compound & system & theory & remark & result \\
\hline
amorphous InGaZnO4 of low density (5.53 g/cm³) & 11 O atoms (those within 4 Å of the defect) at an O vacancy holding one H (charge +1; as H on metal; the missing O was bonded to 3 In and 1 Ga; nearest metals Ga at 1.9 Å, In at 2.2 Å, In at 2.4 Å, In at 2.6 Å and Zn at 3.3 Å) & r2SCAN & not checked against measurements; a learned potential made the glass; includes a lasting rearrangement of the glass; without the cell's charged background, about 0.2 eV higher per unit of positive charge & site-averaged initial-state O 1s CLBE shift relative to the same sites without the defect 0.05 eV \\
amorphous Ga-Zn-O with Ga:Zn = 1:5 & 12 O atoms (those within 4 Å of the defect) at an O vacancy holding one H (charge +1; as H on metal; the missing O was bonded to 1 Ga and 2 Zn; nearest metals Ga at 1.9 Å, Zn at 2.0 Å, Zn at 2.6 Å, Zn at 2.8 Å and Zn at 2.9 Å) & r2SCAN & not checked against measurements; a learned potential made the glass; includes a lasting rearrangement of the glass; without the cell's charged background, about 0.2 eV higher per unit of positive charge & site-averaged initial-state O 1s CLBE shift relative to the same sites without the defect 0.22 eV \\
a-In–Ga–Zn–O with cation ratio In:Ga:Zn = 1:1:2 & 16 O atoms (those within 4 Å of the defect) at an O vacancy holding two H (charge 0; as two H on metals; the missing O was bonded to 1 In, 1 Ga and 2 Zn; nearest metals In at 1.9 Å, Zn at 2.4 Å, Zn at 2.4 Å, Ga at 2.7 Å and Zn at 3.4 Å) & r2SCAN & not checked against measurements; a learned potential made the glass; includes a lasting rearrangement of the glass & site-averaged initial-state O 1s CLBE shift relative to the same sites without the defect 0.01 eV \\
amorphous In-Ga-Zn oxide (In:Ga:Zn = 2:1:2) & 91 O atoms, defect-free, quenched sample 3 & r2SCAN & not checked against measurements; a learned potential made the glass & mean O 1s core-level binding-energy shift in the initial-state approximation for the 12 sites coordinated by 2 In and 2 Zn, referenced to the mean of all O sites 0.05 eV; mean initial-state O 1s BE shift of the 4 atoms with 3 In nearest neighbors (vs. the overall O mean) -0.36 eV; mean O 1s core-level binding-energy shift in the initial-state approximation for the 6 sites coordinated by 3 In and 1 Ga, referenced to the mean of all O sites 0.19 eV; mean O 1s core-level binding-energy shift in the initial-state approximation for the 6 sites coordinated by 3 In and 1 Zn, referenced to the mean of all O sites 0.15 eV; mean initial-state O 1s BE shift of the 5 atoms with 4 In nearest neighbors (vs. the overall O mean) 0.14 eV; mean O 1s core-level binding-energy shift in the initial-state approximation for the 4 sites coordinated by 1 In and 2 Ga, referenced to the mean of all O sites 0.12 eV \\
amorphous In-Ga oxide (In:Ga = 1:2) & 13 O atoms (those within 4 Å of the defect) at an O vacancy (charge 0; the missing O was bonded to 1 In and 2 Ga; nearest metals Ga at 1.6 Å, Ga at 1.8 Å, In at 2.2 Å, Ga at 3.2 Å and Ga at 3.5 Å) & r2SCAN & not checked against measurements; a learned potential made the glass & site-averaged initial-state O 1s CLBE shift relative to the same sites without the defect 0.05 eV \\
a-In–Ga–Zn–O with cation ratio In:Ga:Zn = 10:1:1 & 10 O atoms (those within 4 Å of the defect) at an O vacancy (charge 0; the missing O was bonded to 3 In; nearest metals In at 1.8 Å, In at 2.3 Å, In at 2.3 Å, In at 3.1 Å and In at 3.6 Å) & r2SCAN & not checked against measurements; a learned potential made the glass; it may ionize in a larger cell & site-averaged initial-state O 1s CLBE shift relative to the same sites without the defect 0.01 eV \\
a-In–Ga–Zn–O with cation ratio In:Ga:Zn = 1:3:2 & 96 O atoms, pristine structure from quench run 1 & r2SCAN & not checked against measurements; a learned potential made the glass & mean O 1s core-level binding-energy shift in the initial-state approximation for the 9 sites coordinated by 1 In and 2 Ga, referenced to the mean of all O sites 0.04 eV; average O 1s binding energy of the 13 atoms bound to 1 In, 1 Ga and 1 Zn relative to that of all O atoms (initial-state approximation) -0.17 eV; average O 1s binding energy of the 4 atoms bound to 1 In, 1 Ga and 2 Zn relative to that of all O atoms (initial-state approximation) 0.08 eV; mean O 1s core-level binding-energy shift in the initial-state approximation for the 5 sites coordinated by 1 In and 3 Zn, referenced to the mean of all O sites -0.05 eV \\
a-In–Ga–Zn–O with cation ratio In:Ga:Zn = 2:2:1 & 98 O atoms, pristine structure from quench run 5 & r2SCAN & not checked against measurements; a learned potential made the glass & mean O 1s core-level binding-energy shift in the initial-state approximation for the 3 sites coordinated by 1 In and 3 Ga, referenced to the mean of all O sites 0.18 eV; average O 1s binding energy of the 8 atoms bound to 1 In, 1 Ga and 1 Zn relative to that of all O atoms (initial-state approximation) -0.31 eV; average O 1s binding energy of the 5 atoms bound to 1 In, 1 Ga and 2 Zn relative to that of all O atoms (initial-state approximation) 0.37 eV \\
amorphous In-Zn oxide (In:Zn = 2:1) & 10 O atoms (those within 4 Å of the defect) at interstitial H (charge -1; as H on metal; nearest metals In at 1.9 Å, In at 2.1 Å, In at 3.6 Å, In at 3.7 Å and In at 3.8 Å) & r2SCAN & not checked against measurements; a learned potential made the glass; usually not the lowest form at this charge; without the cell's charged background, about 0.2 eV higher per unit of positive charge & site-averaged initial-state O 1s CLBE shift relative to the same sites without the defect -0.07 eV \\
a-In–Ga–Zn–O with cation ratio In:Ga:Zn = 2:1:1 & 11 non-hydroxyl O atoms (those within 4 Å of the defect) at interstitial H (charge +1; as a hydroxyl; nearest metals Zn at 2.5 Å, In at 2.5 Å, In at 2.6 Å, Ga at 2.7 Å and In at 3.1 Å) & r2SCAN & not checked against measurements; a learned potential made the glass; without the cell's charged background, about 0.2 eV higher per unit of positive charge & site-averaged initial-state O 1s CLBE shift relative to the same sites without the defect 0.08 eV \\
amorphous In-Ga-Zn oxide (In:Ga:Zn = 4:2:3) & 96 O atoms, defect-free, quenched sample 1 & r2SCAN & not checked against measurements; a learned potential made the glass & average O 1s binding energy of the 6 atoms bound to 1 In, 1 Ga and 2 Zn relative to that of all O atoms (initial-state approximation) 0.09 eV; mean O 1s core-level binding-energy shift in the initial-state approximation for the 4 sites coordinated by 1 In and 3 Zn, referenced to the mean of all O sites 0.21 eV \\
a-In–Ga–Zn–O with cation ratio In:Ga:Zn = 5:1:6 & 11 O atoms (those within 4 Å of the defect) at an O vacancy (charge 0; the missing O was bonded to 2 In and 2 Zn; nearest metals Zn at 2.1 Å, In at 2.3 Å, Zn at 2.3 Å, In at 2.5 Å and Zn at 2.9 Å) & r2SCAN & not checked against measurements; a learned potential made the glass; it may ionize in a larger cell & site-averaged initial-state O 1s CLBE shift relative to the same sites without the defect 0.30 eV \\
a-In–Ga–Zn–O with cation ratio In:Ga:Zn = 4:1:1 & 12 O atoms (those within 4 Å of the defect) at an O vacancy holding one H (charge -1; as H on metal; the missing O was bonded to 3 In and 1 Zn; nearest metals Zn at 1.6 Å, In at 2.1 Å, In at 2.2 Å, In at 3.6 Å and In at 3.7 Å) & r2SCAN & not checked against measurements; a learned potential made the glass; it may ionize in a larger cell; metals trap two of the electrons, and in HSE06 such forms are almost never as stable as charge +1; includes a lasting rearrangement of the glass; without the cell's charged background, about 0.2 eV higher per unit of positive charge & site-averaged initial-state O 1s CLBE shift relative to the same sites without the defect -0.03 eV \\
a-In–Ga–Zn–O with cation ratio In:Ga:Zn = 1:1:4 & 11 O atoms (those within 4 Å of the defect) at an O vacancy holding one H (charge -1; as H on metal; the missing O was bonded to 1 Ga and 3 Zn; nearest metals Ga at 1.7 Å, Zn at 2.0 Å, Zn at 2.5 Å, Zn at 2.6 Å and Zn at 3.3 Å) & r2SCAN & not checked against measurements; a learned potential made the glass; it may ionize in a larger cell; metals trap two of the electrons, and in HSE06 such forms are almost never as stable as charge +1; includes a lasting rearrangement of the glass; without the cell's charged background, about 0.2 eV higher per unit of positive charge & site-averaged initial-state O 1s CLBE shift relative to the same sites without the defect -0.04 eV \\
amorphous In-Ga-Zn oxide (In:Ga:Zn = 3:1:2) & 12 O atoms (those within 4 Å of the defect) at interstitial H (charge -1; as H on metal; nearest metals Zn at 1.8 Å, In at 1.8 Å, Ga at 2.3 Å, Zn at 2.6 Å and In at 3.5 Å) & r2SCAN & not checked against measurements; a learned potential made the glass; usually not the lowest form at this charge; without the cell's charged background, about 0.2 eV higher per unit of positive charge & site-averaged initial-state O 1s CLBE shift relative to the same sites without the defect -0.08 eV \\
a-Al$_2$O$_3$ on a-SiO$_2$ & model's 57 O atoms bonded to three Al in the amorphous Al2O3 in a stack & PBEsol on HSE06 geometries & atoms' shifts narrowly missed their lab check; one small model of the interface & mean initial-state O 1s binding energy shift relative to the average in the amorphous Al$_2$O$_3$ interior 0.06 eV; lowest value of the initial-state O 1s core-level shift (CLS) with the mean line inside the a-Al$_2$O$_3$ layer taken as zero -0.92 eV; highest initial-state O 1s CLS from the average line in the interior of the amorphous Al$_2$O$_3$ 1.06 eV \\
a-In–Ga–Zn–O with cation ratio In:Ga:Zn = 3:2:1 & 102 O atoms, pristine structure from quench run 1 & r2SCAN & not checked against measurements; a learned potential made the glass & mean O 1s core-level binding-energy shift in the initial-state approximation for the 19 sites coordinated by 2 In and 1 Ga, referenced to the mean of all O sites -0.05 eV; mean O 1s core-level binding-energy shift in the initial-state approximation for the 7 sites coordinated by 2 In and 2 Ga, referenced to the mean of all O sites 0.48 eV; average O 1s binding energy of the 7 atoms bound to 2 In, 1 Ga and 1 Zn relative to that of all O atoms (initial-state approximation) 0.10 eV; mean O 1s core-level binding-energy shift in the initial-state approximation for the 4 sites coordinated by 2 In and 1 Zn, referenced to the mean of all O sites -0.48 eV; mean initial-state O 1s BE shift of the 8 atoms with 3 In nearest neighbors (vs. the overall O mean) -0.39 eV; mean O 1s core-level binding-energy shift in the initial-state approximation for the 12 sites coordinated by 3 In and 1 Ga, referenced to the mean of all O sites 0.01 eV \\
amorphous-phase In$_2$O$_3$ & 12 O atoms (those within 4 Å of the defect) at an O vacancy (charge +2; the missing O was bonded to 4 In; nearest metals In at 2.0 Å, In at 2.4 Å, In at 2.5 Å, In at 2.7 Å and In at 3.2 Å) & r2SCAN & not checked against measurements; a learned potential made the glass; includes a lasting rearrangement of the glass; without the cell's charged background, about 0.2 eV higher per unit of positive charge & site-averaged initial-state O 1s CLBE shift relative to the same sites without the defect 0.11 eV \\
amorphous In-Zn-O with In:Zn = 1:5 & 13 O atoms (those within 4 Å of the defect) at interstitial H (charge -1; as H on metal; nearest metals Zn at 1.6 Å, Zn at 1.9 Å, Zn at 2.4 Å, Zn at 2.4 Å and Zn at 2.9 Å) & r2SCAN & not checked against measurements; a learned potential made the glass; usually not the lowest form at this charge; without the cell's charged background, about 0.2 eV higher per unit of positive charge & site-averaged initial-state O 1s CLBE shift relative to the same sites without the defect -0.12 eV \\
In-terminated InAs(001)/Al$_2$O$_3$ heterostructure & model's 8 O atoms bonded to two In and one Al in the amorphous Al2O3 in a stack & PBEsol on HSE06 geometries & atoms' shifts narrowly missed their lab check; one small model of the interface & mean initial-state O 1s binding energy shift relative to the average in the amorphous Al$_2$O$_3$ interior 0.26 eV; lowest value of the initial-state O 1s core-level shift (CLS) with the mean line inside the a-Al$_2$O$_3$ layer taken as zero -0.26 eV; highest initial-state O 1s CLS from the average line in the interior of the amorphous Al$_2$O$_3$ 0.67 eV \\
Al-doped HfO$_2$/SiO$_2$ gate stack on Si(001) & model's 4 O atoms bonded to one Hf and one Si in the amorphous SiO2 on the channel's lower face in a stack & PBEsol on HSE06 geometries & atoms' shifts narrowly missed their lab check; one small model of the interface; includes this model's interface dipole & avg. initial-state O 1s CLS w.r.t. the average BE within a-SiO$_2$ on the upper channel face -0.27 eV; lowest O 1s binding energy shift in the initial-state approximation with respect to the average line position within the amorphous SiO$_2$ on top of the channel -0.41 eV; highest O 1s binding-energy shift in the initial-state approximation, referenced to the average inside the amorphous SiO$_2$ on top of the channel -0.13 eV \\
amorphous In-Zn oxide (In:Zn = 5:1) & 17 non-hydroxyl O atoms (those within 4 Å of the defect) at an O vacancy holding two H (charge +2; as one H on metal and a hydroxyl; the missing O was bonded to 3 In; nearest metals In at 2.1 Å, In at 2.1 Å, In at 2.3 Å, In at 3.4 Å and In at 3.6 Å) & r2SCAN & not checked against measurements; a learned potential made the glass; includes a lasting rearrangement of the glass; without the cell's charged background, about 0.2 eV higher per unit of positive charge & site-averaged initial-state O 1s CLBE shift relative to the same sites without the defect 0.14 eV \\
amorphous In-Zn-O with In:Zn = 1:3 & 20 non-hydroxyl O atoms (those within 4 Å of the defect) at an O vacancy holding two H (charge +2; as one H on metal and a hydroxyl; the missing O was bonded to 1 In and 3 Zn; nearest metals Zn at 1.9 Å, Zn at 1.9 Å, In at 2.4 Å, Zn at 2.5 Å and Zn at 3.0 Å) & r2SCAN & not checked against measurements; a learned potential made the glass; without the cell's charged background, about 0.2 eV higher per unit of positive charge & site-averaged initial-state O 1s CLBE shift relative to the same sites without the defect 0.17 eV \\
amorphous SiO$_2$ on the ($\bar{2}$01) surface of β-Ga$_2$O$_3$ & model's 20 O atoms bonded to four Ga in the β-Ga2O3 in a stack & PBEsol on HSE06 geometries & atoms' shifts narrowly missed their lab check; one small model of the interface & mean initial-state O 1s binding-energy shift (relative to the mean line inside the β-Ga2O3) 0.25 eV; lowest initial-state O 1s binding-energy shift (relative to the mean line inside the β-Ga2O3) -0.32 eV; highest initial-state O 1s binding-energy shift (relative to the mean line inside the β-Ga2O3) 0.69 eV \\